Compound & Symmetry & Case & Theory & Remark & Result \\
\hline
Si transport along the Σ9 (114) symmetric [1-10]-tilt grain boundary in face-centered cubic Rh & - & - & r²SCAN & this method missed its lab check & activation energy for diffusion along [1-10] (including any defect formation energy) 1.98 eV; activation energy for diffusion along [22-1] (including any defect formation energy) 2.17 eV; activation energy difference relative to bulk diffusion, along the easiest direction -0.88 eV; Qgb − Qv + E_seg (minimum over directions, E_seg < 0 for segregation) -1.28 eV \\
TS4 of Si-N bond breaking in SiF3-N(SiH3)2 (SiN_x cluster model) by HF in water & - & 4 further explicit waters, etchant at 1 mol/L, associative path; at this point: Si-N breaks & B3LYP-D4/C-PCM & - & Si-N bond distance (bond to the leaving group) 3.152 angstrom; magnitude of the imaginary wavenumber 57 cm^-1 \\
an O vacancy near the interface of HfO2 on Ge(001) & - & 0.4 Å into the amorphous HfO2 from interface 1, the upper (001) face of Ge against HfO2, at a site bonded to 2 Ge + 1 Hf & HSE06 & one site in one model; the carrier is trapped on other atoms nearby; this method missed its lab check & a_iso (73Ge, atom with the most spin, q = +1) -151.5 MHz \\
heavily Si-doped GaAlAs2 (P-4m2) with 3.12% substitution on the Ga sublattice (3.4×10²⁰ cm⁻³) & - & ordered alloy, periodic array of neutral dopants, at the undoped r2SCAN lattice, no spin-orbit coupling & LAK on r2SCAN geometries & the same calculation in HSE06 missed its lab check; the sampled k-points may miss some valleys & increase in the optical gap ΔEg,opt (undoped host, equal electron density in jellium) 0.182 eV; optical mass m_opt with the donors replaced by host atoms and jellium at the same free-electron count 0.311 m_e; unscreened ωp of the jellium-compensated pristine host at equal electron concentration 1.23 eV \\
rhombohedral lithium niobate & R3c & Ag incorporated on the Nb sublattice, with the pure elements as reservoirs & r2SCAN with HSE06 band edges & not checked against measurements & formation energy with the Fermi level at midgap 11.69 eV; stable charge state q at midgap EF -2 e \\
aluminum arsenide (AlAs) & - & O incorporated on the As sublattice, net spin 1 μB at charge 0 and 0 μB at charge -1 & HISS & such values missed their lab check & E_rel (q = 0, from the q = -1 geometry) 1.05 eV; E_rel (q = -1, from the q = 0 geometry) 0.71 eV \\
gas-phase insertion reaction of GeH2 with SiF4 giving GeH2FSiF3 & - & - & r2SCAN-D4//ωB97X-D3(BJ) & the same calculation in ωB97M-V missed its lab check on activation energies & Δ‡H at 298 K (singlet PES, referenced to separated reactants) 21.6 kJ/mol \\
ZrN & Fm-3m & K migration by the vacancy mechanism, on Zr's site, paired with a vacancy of Zr & PBEsol on r2SCAN geometries & the same calculation in r2SCAN missed its lab check & extrinsic diffusion activation energy (fixed vacancy concentration) 4.19 eV \\
amorphous phase of In-Ga-Zn-O with 1:4:1 cation stoichiometry & - & Ga atom (with a share of the trapped electrons; neighbours O at 1.91, 1.93, 1.93 and 2.32 Å; nearest metal Ga at 2.59 Å; 1.78 Å from the defect) at an O vacancy (charge 0; the missing O was bonded to 3 Ga and 1 Zn; nearest metals Ga at 1.4 Å, Ga at 1.8 Å, Ga at 2.4 Å, Zn at 2.5 Å and Ga at 3.7 Å) & LAK on r2SCAN geometries & such values missed their lab check; a learned potential made the glass; the sign means little, as η is near 1 & ⁷¹Ga C_Q 19.9 MHz; ηQ 0.99 \\
amorphous indium gallium oxide with an atomic In:Ga ratio of 1:5 & - & O atom (bonded to 4 Ga; 3.15 Å from the defect) at an O vacancy (charge +2; the missing O was bonded to 3 Ga; nearest metals Ga at 1.8 Å, Ga at 2.0 Å, Ga at 2.3 Å, Ga at 2.5 Å and Ga at 3.2 Å) & LAK on r2SCAN geometries & such values missed their lab check; a learned potential made the glass; includes a lasting rearrangement of the glass & nuclear quadrupole coupling constant C_Q of ¹⁷O -3.06 MHz \\
Wulff-shaped particle of α-PbO2-type (Pbcn) GeO2 & - & with water at a chemical potential of -1.0 eV from a free molecule's energy at 0 K, from bulk and surface energies alone & LDA on r2SCAN+rVV10 geometries & the same calculation in r2SCAN+rVV10 missed its lab check; rough under about 2 nm & equivalent sphere diameter below which it is more stable than the rutile (P42/mnm) phase (at that phase's density) 1.5 nm \\
reaction 19/13 ZrAl3(s) + ZrCpCl3(g) → 11/13 Al4C3(s) + 32/13 ZrC(s) + 1/2 [AlCl3]2(g) + 5/2 H2(g) & - & - & optB88-vdW//rev-vdW-DF2 & this method missed its lab check, putting depositions too far uphill & electronic reaction energy ΔEr -2.58 eV; Gibbs free energy change at 200 °C for gaseous reactants and products each at 1 bar -4.05 eV; Gibbs free energy change at 300 °C for gaseous reactants and products each at 1 bar -4.22 eV; Gibbs free energy change at 400 °C for gaseous reactants and products each at 1 bar -4.40 eV \\
bare m-ZrO2(-111) surface & - & I atom (bonded to 2 Zr of the surface) of reacted TiI4 (split into I3Ti (on O and Zr) and I (on Zr)), coverage 0.75 per nm² & r2SCAN ΔSCF on r2SCAN+rVV10 geometries & not checked against measurements; other products may be lower & core-level I 3d5/2 binding-energy shift (relative to I bonded to Ti in gaseous titanium tetraiodide) -2.28 eV; initial-state part of the I 3d5/2 shift (relative to I bonded to Ti in gaseous titanium tetraiodide) -1.35 eV; final-state (screening) part of the I 3d5/2 shift (relative to I bonded to Ti in gaseous titanium tetraiodide) -0.93 eV \\
reaction CH3CH2OH* + F* → CH3CH2O* + HF* on the Pt(111) surface & - & - & RPBE//rev-vdW-DF2 & a lower minimum lies just before the saddle; the top lies below the separated reactants or products & activation energy relative to the separately adsorbed reactants -0.02 eV \\
tantalum nitride (TaN) & P-62m & Y incorporated on the Ta sublattice, the lowest of the inequivalent sites, rich limits set by the pure elements or spontaneous vacancies, ignoring other compounds & r²SCAN & not checked against measurements; may not be converged with the cell's size & solution energy of Y under Ta-rich conditions, relative to bulk Y -0.57 eV; solution energy of Y under N-rich conditions, relative to bulk Y -3.27 eV \\
zinc selenide (ZnSe) & - & K incorporated on the Zn sublattice, in the growth that favours it most, with chemical potentials relative to the elements of -2.18 eV for K and -1.56 eV for Zn & r2SCAN with HSE06 band edges & not converged with the cell's size; not checked against measurements & defect formation energy of the +1 charge state for EF at the valence band edge 2.18 eV; defect formation energy of the -1 charge state for EF at the valence band edge 3.21 eV; formation energy with the Fermi level at midgap 1.99 eV \\
hexagonal lanthanum oxide & - & Zn incorporated on the La sublattice, charge +1, spin 1, about Cs symmetry, nucleus: La with 7 O at 2.35 to 2.81 Å, 2.76 Å from the atom with the most spin, mean of 2 alike & PBEsol on HSE06 geometries & a lower, rearranged state exists; the isotropic part lacks core polarization & ¹³⁹La Fermi contact hyperfine coupling -5.90 MHz; b(¹³⁹La) (A∥ = a_iso + 2b) -0.43 MHz \\
amorphous Ga-Zn oxide (Ga:Zn = 1:2) & - & Zn atom (bonded to 4 O; 3.99 Å from the defect) at an O vacancy holding two H (charge +2; as one H on metal and a hydroxyl; the missing O was bonded to 1 Ga and 3 Zn; nearest metals Ga at 1.7 Å, Zn at 2.3 Å, Zn at 2.8 Å, Zn at 3.0 Å and Zn at 3.4 Å) & r²SCAN & such values missed their lab check; a learned potential made the glass & zinc-67 quadrupolar coupling C_Q -6.8 MHz; ηQ 0.80 \\
a-SiO2 terminated by OH at an areal density of 4.1 nm⁻² & - & gain peak (mostly the antisymmetric Si-O stretch of O bonded to two Si) in the infrared difference spectrum (after less before, reacting groups only, field normal to the surface, 20 cm-1 line width) of the step O-H* + SiMe2(NMe2)2 → O-SiMe(NMe2)2* + CH4, 1.5 nm² cell & r2SCAN+rVV10 & not checked against measurements; one small patch, and a learned potential made the glass; the product may have lower forms & per-cell gain in infrared absorption intensity, given as that of one equally tall line 140 km/mol \\
monoclinic hafnium oxide & P21/c & Sc incorporated on the Hf sublattice next to a H interstitial defect, charge +1, spin 1/2, about C1 symmetry, nucleus: Hf with 7 O at 2.02 to 2.26 Å, 2.15 Å from the atom with the most spin & PBEsol on HSE06 geometries & - & net unpaired spin inside the atomic Voronoi polyhedron -0.009 electrons \\
MoC & P-6m2 & Ge migration by the vacancy mechanism, on C's site, paired with a vacancy of C, rich limits set by the pure elements or spontaneous vacancies, ignoring other compounds & RPBE on r2SCAN geometries & the same calculation in r2SCAN missed its lab check; diffusion in real samples may be far faster & activation energy of diffusion with equilibrium vacancies, Mo-rich 3.88 eV; activation energy of diffusion with equilibrium vacancies, C-rich 4.25 eV \\
the aqueous oxidation of the Si-H bond of SiH2(CH3)-H (a cluster model of hydrogen-rich SiC or SiCO) by HO2⁻ & - & 3 further explicit waters, etchant at 1 mol/L, multistep oxidation & ωB97M-V/C-PCM//B3LYP-D4 & this method missed its lab check; the change with temperature is unreliable & log10 of the Eyring rate constant per bond (s⁻¹) at 80 °C and 1 M etchant -0.4 \\
ferroelectric o-phase (Pca21) Hf0.5Zr0.5O2 (001) layer between two grounded Ti-terminated TiN (111) contacts & - & 8 cation planes thick, ordered alloy, rock-salt TiN strained to fit the film, abrupt single-domain model, polarization counted from cubic fluorite, with Mo in place of the metal of the electrode's first plane at its top interface, polarized away from the top interface, planes counted from the interface that the polarization points away from & r2SCAN+rVV10 & not checked against measurements; the film became distorted at an interface & DOS at the Fermi level in cation layer 7 0.049 per eV per cation; DOS at the Fermi level in cation layer 8 0.31 per eV per cation \\
tantalum hemicarbide (Ta2C) & P-3m1 & migration of the Cl interstitial, at rest Cl takes a site of C and pushes that atom out, at the highest saddle for diffusion within the (001) plane, Cl next to 4 Ta and 1 C & r²SCAN & - & closest Cl-Ta contact 2.13 angstrom; closest Cl-C contact 2.53 angstrom; distance between the Cl atom and the closest Ta site of the perfect lattice 1.70 angstrom; Cl jump distance 1.87 angstrom \\